compound; space group; system; functional; remark; result
tetragonal MgZn2Se3; I-4m2; -; GGA-PBEsol; -; "harmonic average of the effective mass of holes over crystal directions 0.302 mₑ; arithmetic mean of the Voigt and Reuss shear moduli 22.36 GPa; E_Hill 59.49 GPa; single-crystal elastic constant C11 96.74 GPa; single-crystal elastic constant C12 29.04 GPa"
monoclinic La2YCu3O6; C2/m; -; DFT-LDA; -; harmonic average of the effective mass of holes over crystal directions 1.711 mₑ
monoclinic SrYCuSe3; P21/m; -; r2SCAN meta-GGA; doubtful; harmonic average of the effective mass of holes over crystal directions 0.885 mₑ
rhombohedral Ca3SiN3; R-3; -; DFT-LDA; -; harmonic average of the effective mass of holes over crystal directions 0.981 mₑ
RbNbI4Cl2; P-1; -; HSE06 hybrid DFT; -; harmonic average of the effective mass of holes over crystal directions 0.500 mₑ
Mg2C; Fm-3m; -; r2SCAN meta-GGA; doubtful; harmonic average of the effective mass of holes over crystal directions 0.377 mₑ
trigonal SrSnTeO6; P312; -; r2SCAN meta-GGA; -; harmonic average of the effective mass of holes over crystal directions 4.292 mₑ
trigonal Sn2NiF6; P-3; -; r2SCAN meta-GGA; -; "harmonic average of the effective mass of holes over crystal directions 2.998 mₑ; maximum local spin moment 1.752 μ_B"
Hf3Pt2Se10; C2/m; sheet, 2 layers; vdW-DF-C09; -; harmonic average of the effective mass of holes over crystal directions 0.420 mₑ
orthorhombic Cu2In3Ga3P4S4; I222; -; r2SCAN meta-GGA; -; "harmonic average of the effective mass of holes over crystal directions 0.360 mₑ; enthalpy of mixing ΔH_mix from the P-4m2 end members CuIn3P2S2 and CuGa3P2S2 7.652 meV per atom"
tetragonal MgZn2SnSe4; I-42m; -; GGA-PBEsol; -; "harmonic average of the effective mass of holes over crystal directions 0.692 mₑ; maximum zone-centre vibrational frequency of the computational cell 291.6 cm^-1"
rhombohedral RbNaLiAsCl6; R3; -; HSE06 hybrid DFT; doubtful; harmonic average of the effective mass of holes over crystal directions 5.746 mₑ